Calculated properties

At the r²SCAN+rVV10 level, glassy In₀.₄₁Si₀.₂₄Sn₀.₂₃Mg₀.₁₂O₁.₆₇₅ (remark: a learned potential made the glass) shows a density of 5.36 g/cm³.
At the r²SCAN+rVV10 level, glassy In₀.₇₂Sn₀.₂₈O₁.₆₄ (remark: a learned potential made the glass; this method failed its lab check; its conductivities tend to be low) shows a Allen-Feldman thermal conductivity at 300 K of 0.814 W/(m K) and a thermal diffusivity at 300 K of 0.329 mm²/s.